DFT results

When an ordered monolayer of the carboxylic acid C11H5F17O2 (R-COOH → RCOO* + ½ H2, R = 1H,1H,2H,2H-perfluorodecyl) on uncoated θ-TaN(0001) whose outermost layer is Ta (2.69 molecules per nm², 1 per cell) is calculated with BEEF-vdW on rev-vdW-DF2 geometries (remark: not checked against measurements), the bare-substrate work function is 5.25 eV.
We ran r2SCAN with half a core hole on an O atom (neighbours Ga at 1.84 Å (which has 3 O), Ga at 1.86 Å (4 O), Zn at 1.87 Å (4 O); 2.96 Å from the defect) at an O vacancy (charge 0; the missing O was bonded to 3 Ga; nearest metals Ga at 1.5 Å, Ga at 1.6 Å, Ga at 2.2 Å, Ga at 3.4 Å and Ga at 3.7 Å) in amorphous Ga-Zn oxide (Ga:Zn = 5:1) (1 eV broadening, energy scale calibrated to ZnO's measured peak) (remark: not checked against measurements; a learned potential made the glass) and found that its absolute height of the 1st of 2 peaks in the oxygen K-edge absorption spectrum is 1.13 Mb and its absolute height of the 2nd of 2 peaks in the oxygen K-edge absorption spectrum is 0.44 Mb.
We ran r2SCAN-D4//ωB97X-D3(BJ) on the homogeneous gas-phase protolytic reaction between Ni(CH2CHCH2)2 and CH3SH producing Ni(CH2CHCH2)(CH3S) and CH3CHCH2 (remark: the same calculation in ωB97M-V missed its lab check on transition metals' reaction enthalpies) and found that its enthalpy change of the reaction at 298 K is 16.3 kJ/mol.
When a defect pair of Al-site Ga and Al-site Ga (Ga_Al–Ga_Al) in wurtzite AlN [P63mc, no. 186] (charge 0, atom: N with 2 Al at 1.87 Å and 2 Ga at 1.94 to 1.95 Å, 1.9 Å from the defect) is calculated with r2SCAN ΔSCF (remark: such values missed their lab check), the N 1s core-level binding energy shift from the defect-free crystal is 0.10 eV, the initial-state contribution to the N 1s core-level shift relative to the perfect crystal is 0.37 eV and the final-state relaxation contribution to the N 1s BE shift from the perfect-lattice value is -0.27 eV.
We ran r²SCAN on an O atom (bonded to 4 Zn; 3.53 Å from the defect) at an O vacancy (charge 0; the missing O was bonded to 1 In, 1 Ga and 2 Zn; nearest metals Zn at 1.8 Å, In at 1.9 Å, Zn at 1.9 Å, Ga at 2.5 Å and Zn at 3.4 Å) in amorphous 1:1:2 indium-gallium-zinc oxide (remark: such values missed their lab check; a learned potential made the glass; the sign means little, as η is near 1) and found that its NQCC C_Q for ¹⁷O is -0.65 MHz and its EFG asymmetry parameter η is 0.93.
We ran r2SCAN+rVV10 on the reaction Si-N + HBr → Si-Br + H-N of one molecule with one Si-N bond in amorphous Si40O40N18C10H14 cell representing SiOCN with 11 at.% H (at one 1.75 Å bond picked for a low transition state and for a low product, with the attacked Si bonded to 2 O and 2 N, and the leaving N to 3 Si at angles of 125° and 126° to the bond) (remark: the glass is a bond-switching model; the highest of 2 saddles) and found that its calculated E_g(Γ) at the transition state is 4.22 eV.
When the reaction O-H* + V(NMe2)4 → O-V(NMe2)3* + HNMe2 (first ligand exchange) on monoclinic HfO2(-111) ALD starting surface with 2.3 terminal hydroxyls and 2.3 bridging hydroxyls (OH) per nm² (1.31 nm² cell) is calculated with r2SCAN+rVV10, the d_V-O (new bond, final state) is 1.79 Å.
When I elimination from adsorbed SiH2I2 to adsorbed SiH2I on Si-terminated IrSi(011) (lattice axes b < a < c) carrying 19.1 Ir/nm² (1.57 nm² cell) is calculated with optB88-vdW//rev-vdW-DF2 (remark: not checked against measurements; it may split as it lands; the surface itself rearranges; an adsorbed state may be short-lived), the reaction energy with each species adsorbed separately is -1.80 eV.
When a B interstitial (B_i) in Dy2O3 [Ia-3, no. 206] is calculated with DD-RSH-CAM (remark: a lower state may be missing; a charge may not be stable; the host's gap may be too wide; this method missed its lab check; 4f levels left out), the ε(1−/2−) − E_v is 6.03 eV, the E_c − ε(1−/2−) is 0.70 eV, the ε(2−/3−) − E_v is 6.46 eV and the E_c − ε(2−/3−) is 0.26 eV.
We ran r2SCAN on HSE06 geometries on the Ge–vacancy pair (Ge_C–V_C) in C [Fd-3m, no. 227] (charge 0, spin 1, about D3d symmetry, nucleus: C with 4 C at 1.54 to 1.56 Å, 2.46 Å from the atom with the most spin, mean of 6 alike) and found that its N↑ − N↓ in the atom's Voronoi cell is 0.017 electrons.
When the oxidation of the Si–Ge bond in the SiGe cluster model SiF3-Ge(SiH3)3 by H2O2 in aqueous solution (3 further explicit waters, etchant at 1 mol/L, multistep oxidation) is calculated with PBE0-D3(BJ)/SMD//B3LYP-D4 (remark: this method missed its lab check; the change with temperature is unreliable; ωB97M-V's barriers for Ge and SiGe are far above those from measured etch rates), the log₁₀(k_TST/s⁻¹) per bond (80 °C, [etchant] = 1 M) is 4.7.
We ran LAK on r2SCAN geometries on a Zn atom (bonded to 4 O; 3.69 Å from the defect) at interstitial H (charge -1; as a hydroxyl; nearest metals Zn at 2.2 Å, Zn at 2.5 Å, Zn at 2.6 Å, In at 2.8 Å and In at 2.9 Å) in amorphous In-Zn oxide (In:Zn = 1:2) (remark: such values missed their lab check; a learned potential made the glass; it may ionize in a larger cell; metals trap two of the electrons, and in HSE06 such forms are almost never as stable as charge +1) and found that its C_Q (e²qQ/h) of ⁶⁷Zn is 19.5 MHz.
We ran BEEF-vdW on rev-vdW-DF2 geometries on an ordered monolayer of the sulfonic acid C8H18O3S (R-SO3H → RSO3* + ½ H2, R = octyl) on bare Ni(111) surface (remark: this kind of calculation missed its lab check) and found that its most favourable monolayer density in terms of energy per molecule (of 3.21, 3.85 and 4.81) is 3.21 molecules/nm².
We ran r2SCAN+rVV10 on SiH3(NiPr2) adsorbed on freestanding monolayer h-BN (coverage 0.74 per nm², intact) and found that its surface distortion energy is 0.00 eV, its adsorbate deformation energy is 0.01 eV, its interaction energy of the deformed adsorbate and surface is -0.53 eV and its non-local van der Waals contribution to the adsorption energy is -0.36 eV.
When the oxidative addition reaction Mo(C6H6)(CO)2 + CH4 → MoH(C6H6)(CH3)(CO)2 in the gas phase is calculated with PBE0-D3(BJ)//ωB97X-D3(BJ) (remark: the same calculation in ωB97M-V missed its lab check on activation energies; part of the path wasn't followed, so the barrier may be higher), the H(TS) − H(separated reactants) at 298 K on the singlet (S = 0) surface is 28.5 kJ/mol.
We ran RPBE on r2SCAN geometries on Os impurity in RhAl [Pm-3m, no. 221] (rich limits set by the pure elements or spontaneous vacancies, ignoring other compounds) (remark: the same calculation in r2SCAN missed its lab check; this route is in doubt) and found that its equilibrium activation energy for diffusion by the Al vacancy mechanism, relative to its most stable site (Rh-rich limit) is 3.37 eV and its Q (V_Al mechanism, equilibrium, Al-rich, from the most stable site) is 8.13 eV.
When the reaction In* + 3 F* + en(g) → In vacancy + InF3(en)(g) (en = ethylenediamine) at a top In atom (originally bonded to 6 F) on (01-12) surface of InF3 (1.17 nm² cell) is calculated with rev-vdW-DF2//r2SCAN+rVV10 (remark: not checked against measurements), the overall reaction energy per atom removed is 2.27 eV.
We ran PBEsol on HSE06 geometries on Nb on Si's site in 4H-SiC [P63mc] (4H polytype, charge -1, spin 1, on the quasi-cubic site of Si, about C3v symmetry, nucleus: C with 4 Si at 1.88 Å, 4.24 Å from the atom with the most spin, mean of 6 alike) and found that its isotropic ¹³C hyperfine coupling constant is 7.48 MHz, its dipolar part of the ¹³C hyperfine interaction, (A∥ − A_iso)/2 is 0.45 MHz and its N↑ − N↓ in the atom's Voronoi cell is 0.011 electrons.
We ran r2SCAN+rVV10 on a shorted capacitor of tetragonal (P42/nmc) HfO2 (100) between O-ended RuO2(100) electrodes (8 cation planes thick, clamped to the polar phase's lattice, pseudocubic indices, fourfold axis in the plane along the polar phase's long axis, rutile RuO2 strained to fit the film, abrupt single-domain model) (remark: not checked against measurements; the film's middle turned polar; an electrode reconstructed) and found that its zero-field surface-normal polarization of the local structure at mid-thickness (cubic fluorite taken as P = 0) is 0.5 μC/cm², its electric displacement field at the center of the film is 0.7 μC/cm² and its out-of-plane lattice strain in the center of the film relative to bulk under the same in-plane strain is -0.3 %.
When amorphous 2:1:2 indium-gallium-zinc oxide (defect-free) is calculated with r²SCAN (remark: such values missed their lab check; a learned potential made the glass), the highest average absolute ⁶⁷Zn quadrupole coupling constant C_Q of 7 quenched models is 24.0 MHz, the 1σ scatter of the mean absolute C_Q = e²qQ/h of ⁶⁷Zn over 7 quenched samples is 1.8 MHz, the gallium-71 mean absolute C_Q (average of 7 quenched samples) is 16.5 MHz, the gallium-71 mean absolute C_Q (min of 7 quenched samples) is 15.6 MHz, the gallium-71 mean absolute C_Q (max of 7 quenched samples) is 18.4 MHz and the 1σ sample-to-sample spread in the mean absolute ⁷¹Ga quadrupolar coupling constant C_Q across 7 quenched samples is 1.0 MHz.
When the band of the Si-O stretch of O bonded to Hf and Si (mixed with the Hf-O stretch of O bonded to Hf and Si; one mode per cell) at the reacting site before the step O-HfBr3* + H2O → O-HfBr2(OH)* + HBr (earlier: HfBr4 binds at O-H and loses Br as HBr) on SiO2(101) (α-cristobalite, 4.9 single silanols/nm²) (1.6 nm² cell) is calculated with r2SCAN+rVV10 (remark: such values missed their lab check in r2SCAN+rVV10), the harmonic frequency is 1024 1/cm and the harmonic freq. (deuterated, H → D) is 1026 1/cm.
When the reaction Ir(CH2CHCHCH2)(Cp)* → Ir(CH2CHCCH2)(Cp)* + H* on Ir(111) precovered with 5.6 CO per nm² (1.61 nm² cell) is calculated with harmonic transition-state theory on optB88-vdW//rev-vdW-DF2 (remark: the same calculation in rev-vdW-DF2 missed its lab check on clean surfaces' barriers; the barrier may be too low, as DFT didn't follow the whole path; the saddle is mainly another motion than the bond's breaking; may be too fast, as any rise to the separated fragments isn't counted), the log10(k_1/s⁻¹), forward step, T = 200 °C is 9.7, the log10(k_1/s⁻¹), forward step, T = 300 °C is 10.3 and the log10(k_1/s⁻¹), forward step, T = 400 °C is 10.7.
When an O atom (neighbours Ga at 1.86 Å (which has 4 O), Ga at 1.88 Å (4 O), Ga at 1.92 Å (4 O)) in amorphous 1:4:1 indium-gallium-zinc oxide (defect-free, quenched sample 2, 1 eV broadening, energy scale calibrated to ZnO's measured peak) is calculated with r2SCAN with a full core hole (remark: such values missed their lab check; a learned potential made the glass), the leading-edge position of the O K-edge XAS at σ_abs = 0.25 Mb is 533.13 eV, the O K-edge XAS intensity-weighted average energy (IWAE, 528–548 eV) is 538.89 eV, the E_peak (O K-edge XAS, peak 1 of 3) is 534.9 eV, the O K-edge absorption peak energy (2nd of 3 peaks) is 538.1 eV and the position of the 3rd of 3 oxygen K-edge X-ray absorption peaks is 542.2 eV.
We ran harmonic transition-state theory on optB88-vdW//rev-vdW-DF2 on Si2H6* → SiH3SiH2* + H* over Si-terminated CoSi2(111) in the presence of 1.8 PF3 per nm² (1.12 nm² cell) (remark: the same calculation in rev-vdW-DF2 missed its lab check on clean surfaces' barriers; an adsorbed state may be short-lived; the barrier may be far too high, as the top wasn't joined to the reactant; no saddle, as the path falls straight to the products) and found that its log10(k_rev/s⁻¹) at 300 °C, per site at unit coverages is 4.2.
We ran r²SCAN on Si-site Ag (Ag_Si) in zinc-blende SiGe [F-43m, no. 216] (an ordered alloy, net spin 2 μB at charge -1 and 1 μB at charge -2) (remark: the spin is unsure; such energies were too low in their lab check) and found that its vertical absorption energy for exciting an electron from the defect at charge -2 to the conduction band is 0.12 eV and its vertical PL energy, valence band hole captured by the defect at q = -2 is 0.66 eV.
We ran r2SCAN+rVV10 + harmonic transition-state theory on rescaled rev-vdW-DF2 geometries and vibrations on O out-diffusion at the Ni/Si-terminated NiSi(010) surface (axes b < a < c, 1.7 O atoms/nm², from its most stable site 2.15 to 4.3 Å deep to that up to 2.15 Å deep) (remark: not checked against measurements; metastable, as a structure with a displaced host atom lies lower; rough, as the saddle is mainly a motion of other atoms; the saddle leads to a state with a displaced host atom) and found that its base-10 logarithm of the rate constant in s⁻¹ at 200 °C is 10.4, its base-10 logarithm of the rate constant in s⁻¹ at 300 °C is 10.8 and its base-10 logarithm of the rate constant in s⁻¹ at 400 °C is 11.1.
We ran HSE06 on r2SCAN geometries on an O atom (bonded to 3 In and 1 Zn; 3.99 Å from the defect) at an O vacancy (charge 0; the missing O was bonded to 3 In and 1 Zn; nearest metals Zn at 1.8 Å, In at 1.8 Å, In at 2.5 Å, In at 2.7 Å and Zn at 3.8 Å) in amorphous In-Zn oxide (In:Zn = 2:1) (remark: such values missed their lab check; a learned potential made the glass) and found that its NQCC C_Q for ¹⁷O is 3.49 MHz.
We ran r²SCAN on O-site Cl (Cl_O) in cubic Y2O3 [Ia-3, no. 206] (net spin 0 μB at charge +1 and 1 μB at charge 0) (remark: the host also self-traps holes; such values missed their lab check) and found that its emission linewidth at 0 K for hole capture by the 0 charge state is 0.54 eV.
When H elimination from adsorbed Si3H8 to adsorbed SiH3SiHSiH3 on Si-terminated PtSi(011) (lattice axes b < a < c) carrying 5.1 F/nm² (1.58 nm² cell) is calculated with harmonic transition-state theory on optB88-vdW//rev-vdW-DF2 (remark: the same calculation in rev-vdW-DF2 missed its lab check on clean surfaces' barriers; it may split as it lands), the log10(k_1/s⁻¹), forward step, T = 200 °C is 7.9, the log10(k_1/s⁻¹), forward step, T = 300 °C is 8.7 and the log10(k_1/s⁻¹), forward step, T = 400 °C is 9.3.
When an O atom (of a hydroxyl; neighbours Zn at 2.05 Å (which has 4 O), Zn at 2.06 Å (4 O), Zn at 2.09 Å (4 O); H at 1.005 Å; 1.0 Å from the defect) at interstitial H (charge +1; as a hydroxyl; nearest metals Zn at 2.3 Å, Zn at 2.4 Å, Zn at 2.8 Å, Zn at 2.9 Å and In at 2.9 Å) in amorphous 1:3:6 indium-gallium-zinc oxide (1 eV broadening, energy scale calibrated to ZnO's measured peak) is calculated with LAK with a full core hole on r2SCAN geometries (remark: such values missed their lab check; a learned potential made the glass), the leading-edge position of the O K-edge XAS at σ_abs = 0.25 Mb is 533.48 eV, the O K-edge XAS intensity-weighted average energy (IWAE, 528–548 eV) is 539.45 eV, the E_peak (O K-edge XAS, peak 1 of 3) is 537.0 eV, the O K-edge absorption peak energy (2nd of 3 peaks) is 539.2 eV and the position of the 3rd of 3 oxygen K-edge X-ray absorption peaks is 546.2 eV.
We ran r²SCAN on a Zn atom (bonded to 6 O; 3.52 Å from the defect) at an O vacancy holding one H (charge +1; as H on metal; the missing O was bonded to 2 In and 2 Zn; nearest metals Zn at 1.7 Å, Zn at 1.8 Å, In at 2.5 Å, In at 2.7 Å and Zn at 3.6 Å) in amorphous 3:1:1 indium-gallium-zinc oxide (remark: not checked against measurements; a learned potential made the glass; without the cell's charged background, about 0.2 eV higher per unit of positive charge; with the core hole its sign may differ) and found that its initial-state Zn 1s core-level shift (CLS) from the mean Zn binding energy in the defect-free film is -0.14 eV and its initial-state Zn 1s core-level shift (CLS) from the same atom's binding energy in the pristine structure is -0.02 eV.
We ran rev-vdW-DF2 on r2SCAN+rVV10 geometries on the reaction Zr-O + NH3 → Zr-NH2 + H-O of one molecule with one Zr-O bond in non-crystalline Zr2Al2O7 (at one 2.02 Å bond picked as typical, with the attacked Zr bonded to 7 O, and the leaving O to 1 Al and 2 Zr at angles of 106° and 121° to the bond) (remark: not checked against measurements; a learned potential made the glass; other bonds change too; the search is unsure in glasses with a metal; includes a lasting rearrangement of the glass) and found that its reactant complex energy with respect to the isolated molecule and the empty glass is 3.01 eV.